Ca₃Ga₄ (space group Immm) by r²SCAN → mean Ca Bader volume 15.8 Å3, mean Ga Bader volume 31.4 Å3
Rh2CuSn4 (space group R-3m) by r²SCAN → mean Rh Bader volume 20.2 Å3, mean Cu Bader volume 14.9 Å3, mean Sn Bader volume 21.2 Å3
La₃Si₂O (space group C2/c) by r²SCAN → mean La Bader volume 24.4 Å3, mean Si Bader volume 31.7 Å3, mean O Bader volume 15.3 Å3
PdCrTe₆ (space group P-1) by r2SCAN+rVV10 → mean Pd Bader volume 18.7 Å3, mean Cr Bader volume 11.9 Å3, mean Te Bader volume 30.8 Å3
ScCuAu₂ (space group Pmmn) by r²SCAN → mean Sc Bader volume 10.1 Å3, mean Cu Bader volume 13.5 Å3, mean Au Bader volume 21.5 Å3
Ti₁₂PdIn₃ (space group P4/mmm) by r²SCAN → mean Ti Bader volume 14.8 Å3, mean Pd Bader volume 25.9 Å3, mean In Bader volume 27.9 Å3
Zr₄RhAl (space group I422) by r²SCAN → mean Zr Bader volume 19.2 Å3, mean Rh Bader volume 25.7 Å3, mean Al Bader volume 18.6 Å3
CaYIrPd (space group F-43m) by r²SCAN → mean Ca Bader volume 12.2 Å3, mean Y Bader volume 14.8 Å3, mean Ir Bader volume 29.8 Å3, mean Pd Bader volume 24.3 Å3
Ag₂F₅ (space group C2/m) by r²SCAN → mean Ag Bader volume 14.9 Å3, mean F Bader volume 13.9 Å3
Co₂NiInN (space group P4/mmm) by r²SCAN → mean Co Bader volume 10.8 Å3, mean Ni Bader volume 10.8 Å3, mean In Bader volume 15.7 Å3, mean N Bader volume 8.1 Å3
Zr3IBr7 (space group P3m1) by r2SCAN+rVV10 → mean Zr Bader volume 15.2 Å3, mean I Bader volume 38.6 Å3, mean Br Bader volume 35.0 Å3
Ca₂Rh₄Ga₃Sn (space group P-4m2) by r²SCAN → mean Ca Bader volume 13.8 Å3, mean Rh Bader volume 23.1 Å3, mean Ga Bader volume 16.0 Å3, mean Sn Bader volume 21.0 Å3
Ba₃Mn₂RuO₉ (space group R3m) by r2SCAN+U → mean Ba Bader volume 22.0 Å3, mean Mn Bader volume 6.6 Å3, mean Ru Bader volume 10.4 Å3, mean O Bader volume 12.3 Å3
BaSrO2 (space group R-3m) by r²SCAN → mean Ba Bader volume 24.0 Å3, mean Sr Bader volume 17.6 Å3, mean O Bader volume 17.5 Å3
TlAlO2 (space group R32) by r²SCAN → mean Tl Bader volume 24.6 Å3, mean Al Bader volume 3.5 Å3, mean O Bader volume 15.7 Å3
LaRuGa (space group Pnma) by r²SCAN → mean La Bader volume 21.4 Å3, mean Ru Bader volume 22.9 Å3, mean Ga Bader volume 17.4 Å3